Computed values

When orthorhombic Er4HfAs2Se2S (Immm, orthorhombic) is calculated with r2SCAN+rVV10, the width of the clear window above the lowest plasmon is 0.00 eV, the width of the hyperbolic range of photon energy is 0.00 eV, the chroma C* is 30, the lightness L* is 60, the redness a* is 24 and the yellowness b* is 17.

We ran r2SCAN on hexagonal PdTi4N3 (P63/mmc, hexagonal) and found that its net moment is 0.0 μB/atom.